Calculated properties

1. Mo self-diffusion along the Σ19 (116)[1-10] symmetric tilt grain boundary in bcc Mo: r2SCAN (remark: this method missed its lab check; may depend on the cell's width) activation energy for diffusion along [33-1] (including any defect formation energy) 3.13 eV, activation energy in the easiest direction minus the bulk value -3.26 eV
2. Pca2₁ Hf0.5Zr0.5O2 with 6.25% Mg on cation sites, compensated by vacancies on 3.12% of O sites, (001) film with ε_xx = ε_yy = +2% in the film plane, one quasirandom Hf15Zr15Mg2O62 supercell, monodomain, index 1 for the long axis, index 3 for the polarization direction relative to fluorite: r²SCAN+rVV10 (remark: not checked against measurements) elastic stiffness C11 266 GPa, elastic stiffness C22 354 GPa, elastic stiffness C33 361 GPa, elastic stiffness C23 112 GPa, elastic stiffness C13 81 GPa, elastic stiffness C12 82 GPa